Formula & Case & Functional & Remark & Result \\
\hline
hydroxyl-terminated monoclinic HfO2(-111) with 2.3 terminal and 2.3 bridged OH per nm² & band of the Hf-O stretch of OH bonded to two Hf (mixed with the antisymmetric Hf-O stretch of O bonded to three Hf and Mo; one mode per cell) at the reacting site after the step O-H* + MoF6 → O-MoF5* + HF, 1.3 nm² supercell & r²SCAN+rVV10 & not checked against measurements; other bonds also changed, which the equation doesn't show; the product may have lower forms; less sure, as it couples to atoms that were held & infrared intensity (per cell, field normal to the surface) 0.0 km/mol \\
low-cristobalite SiO2(101) (single-silanol coverage: 4.9 nm⁻²) & band of the antisymmetric deformation of CH3 bonded to Al (2 modes per cell) at the reacting site after the step O-SiMe3* + AlMe2(OiPr) → O-AlMe(OiPr)* + SiMe4 (earlier: SiMe3(NMe2) binds at O-H and loses NMe2 as HNMe2), 1.6 nm² supercell & rev-vdW-DF2 & not checked against measurements; the product may have lower forms & infrared intensity (per cell, field normal to the surface) 0.2 km/mol \\
amorphous Al2O3 surface model (OH coverage = 7.2 nm⁻²) & band of the Al-O stretch of OH bonded to Al (one mode per cell) at the reacting site before the step O-H* + SiMe3(NMe2) → O-SiMe3* + HNMe2, 1.1 nm² supercell & GGA-PBEsol & not checked against measurements; one small patch, and a learned potential made the glass & infrared intensity (per cell, field normal to the surface) 29 km/mol \\
clean Ir(111) surface & band of the Si-Cl stretch of Cl bonded to Ir and Si (mixed with the symmetric Ir-Si stretch of SiH bonded to Cl and two Ir; the higher in wavenumber of 2 such; one mode per cell) at the reacting site before the step SiH2Cl* → SiH2* + Cl* (earlier: SiH2Cl2 dissociates at its bond to Cl), 1.0 nm² supercell & GGA-PBEsol & not checked against measurements; one H had left the Si atom beforehand, which the equation doesn't show & infrared intensity (per cell, field normal to the surface) 11 km/mol \\
clean Mo(110) surface & band of the symmetric Si-C stretch of CH3 bonded to Mo and Si (one mode per cell) at the reacting site before the step Cl* + SiMe3* → SiMe3Cl (earlier: SiMe3Cl dissociates at its bond to Cl), 1.1 nm² supercell & r²SCAN+rVV10 & not checked against measurements & infrared intensity (per cell, field normal to the surface) 3.2 km/mol \\
clean Ru(0001) surface & band of the skeletal bend at Si bonded to three C and three Ru (mixed with the symmetric Ru-Si stretch of Si bonded to three C and three Ru; Ru-C stretch of CH3 bonded to Ru and Si; one mode per cell) at the reacting site after the step SiHMe3 → SiMe3* + H*, 1.0 nm² supercell & GGA-PBEsol & not checked against measurements; the product may have lower forms & infrared intensity (per cell, field normal to the surface) 4.3 km/mol \\
(0001) surface of β-Si3N4 bearing 6.0 NH2 and 6.0 NH per square nanometer & band of the bend of CH bonded to two C and Ru (mixed with the wag of CH2 bonded to two C; the 2nd highest in wavenumber of 7 such; one mode per cell) at the reacting site after the step Ru(chd)(CO)3 → Ru(chd)(CO)2* + CO (chd = 1,3-cyclohexadiene), 1.5 nm² supercell & r²SCAN+rVV10 & not checked against measurements; the product may have lower forms & infrared intensity (per cell, field normal to the surface) 0.0 km/mol \\
otherwise hydrogen-saturated 2×1 silicon (001) surface & band of the rock of SiH3 bonded to Ge (2 modes per cell) at the reacting site after the step SiH3CH3(g) → SiH3* + CH3* (at the two atoms of one dimer (bare Si and bare Ge)), 2.4 nm² supercell & r²SCAN+rVV10 & not checked against measurements; the product may have lower forms & infrared intensity (per cell, field normal to the surface) 0.6 km/mol \\
fluorinated hexagonal La2O3(0001), with 15.0 F per nm² & band of the antisymmetric La-F stretch of F bonded to three La (mixed with the antisymmetric La-F stretch of F bonded to four La; La-F stretch of F bonded to three La; 4 modes per cell), 1.2 nm² supercell & GGA-PBEsol & not checked against measurements; one of several forms of this termination; less sure, as it couples to atoms that were held & infrared intensity (per cell, field normal to the surface) 4.6 km/mol \\
OH-terminated 4H-SiC(0001) (one OH per surface Si atom) & band of the bend of OH bonded to Hf and Si (the higher in wavenumber of 2 such; one mode per cell) at the reacting site after the step O-H* + Hf(NMe2)4 → O-Hf(NMe2)3* + HNMe2, 1.0 nm² supercell & rev-vdW-DF2 & not checked against measurements; an idealized termination; the product may have lower forms & infrared intensity (per cell, field normal to the surface) 34 km/mol \\
zinc-blende ZnS(110), with one H2S for each top Zn, a third of them split into SH and H & band of the S-H stretch of hydrogen-bonded SH2 bonded to Zn (the higher in wavenumber of 2 such; one mode per cell) at the reacting site before the step S-H* + MoO2Cl2 → S-MoO2Cl* + HCl, 1.2 nm² cell & GGA-PBEsol & not checked against measurements; rough, from few k-points & infrared intensity (per cell, summed over both in-plane directions) 2000 km/mol \\
amorphous InGaZnO4 with 6.9 OH per nm² & band of the bend of OH bonded to Ga and In (mixed with the scissor of SiH2 bonded to two O; the 2nd highest in wavenumber of 5 such; one mode per cell) at the reacting site after the step O-SiH2(NEt2)* + H2O → O-SiH2(OH)* + HNEt2 (earlier: SiH2(NEt2)2 binds at O-H and loses NEt2 as HNEt2), 1.2 nm² cell & rev-vdW-DF2 & not checked against measurements; one small patch, and a learned potential made the glass; the product may have lower forms & infrared intensity (per cell, field normal to the surface) 1.8 km/mol \\
clean Cu(111) surface & band of the symmetric Mo-C stretch of C bonded to Mo and O (mixed with the skeletal bend at C bonded to Mo and O; one mode per cell) at the reacting site after the step Mo(CO)6 → Mo(CO)5* + CO*, 0.9 nm² supercell & r²SCAN+rVV10 & not checked against measurements; the product may have lower forms & infrared intensity (per cell, field normal to the surface) 2.1 km/mol \\
clean Co(0001) surface & band of the symmetric C-H stretch of CH3 bonded to C (one mode per cell) at the reacting site after the step EtSH → SEt* + H* (EtSH dissociates at a bond to H), 0.8 nm² supercell & r²SCAN+rVV10 & not checked against measurements; the product may have lower forms & infrared intensity (per cell, field normal to the surface) 1.3 km/mol \\
bare W(110) & band of the symmetric W-C stretch of C bonded to O and three W (mixed with the skeletal bend at C bonded to O and three W; one mode per cell) at the reacting site after the step Ru(dmbd)(CO)3 → Ru(dmbd)(CO)2* + CO* (dmbd = 2,3-dimethylbutadiene), 1.1 nm² cell & GGA-PBEsol & not checked against measurements; the product may have lower forms & infrared intensity (per cell, field normal to the surface) 0.2 km/mol \\
2×1 reconstruction of clean Si0.25Ge0.75(001) & band of the symmetric B-H stretch of BH2 bonded to Si (one mode per cell) at the reacting site after the step BH3(g) → BH2* + H* (at the two atoms of one dimer (bare Si and bare Si)), 2.5 nm² supercell & rev-vdW-DF2 & not checked against measurements; the product may have lower forms & infrared intensity (per cell, field normal to the surface) 25 km/mol \\
clean Rh(111) surface & band of the antisymmetric deformation of CH3 bonded to two Rh (mixed with the umbrella of CH3 bonded to two Rh; the higher in wavenumber of 2 such; one mode per cell) at the reacting site after the step AlMe3 → AlMe2* + Me*, 1.0 nm² supercell & r²SCAN+rVV10 & not checked against measurements; the product may have lower forms & infrared intensity (per cell, field normal to the surface) 0.1 km/mol \\